Simulation summary

At the hybrid DFT (HSE06) level, Hf on Al's site next to Li on Al's site in wurtzite AlN (P63mc) (charge 0, spin 1/2, about C1 symmetry, nucleus: N with 4 Al at 1.88 to 1.90 Å, 2.91 Å from the atom with the most spin) shows a principal component of A(¹⁴N) with the smallest absolute value of 0.82 MHz, a ¹⁴N A-tensor eigenvalue of intermediate magnitude of 0.83 MHz, a ¹⁴N hyperfine A-tensor eigenvalue with the largest absolute value of 7.38 MHz and a core polarisation term of the ¹⁴N isotropic HFCC of -2.01 MHz.